| Compound | System | Theory | Remark | Result |
|---|---|---|---|---|
| a-SiO₂ in the dried state (surface concentration of free OH: 1.4/nm²) with Si sites that are strained and exposed | reaction BCl3 → BCl2* + Cl* (opening one of the surface's Si-O bonds), 1.45 nm² cell | ωB97M-V//r2SCAN+rVV10 with a CCSD(T) cluster correction | r2SCAN+rVV10 missed its lab check on barriers; one patch of a glass that a learned potential made; the slab has a lower form | transition-state energy (relative to the separated reactants) -0.26 eV |
| clean ruthenium (0001) surface | reaction [C5H6O2]H* + RuCp2 → [C5H6O2]Ru(C5H5)* + CpH (RuCp2 = bis(cyclopentadienyl)ruthenium) at a full inhibitor layer of acetylacetone (enol) (bound by Hacac → C5H7O2* + ½ H2; 2.5 per nm²), less one molecule per cell,, 1.57 nm² cell | optB88-vdW//r2SCAN+rVV10 | not checked against measurements; from a constrained structure, not a true saddle | transition-state energy (relative to the separated reactants) 0.16 eV; activation barrier (from the adsorbed state) 1.03 eV |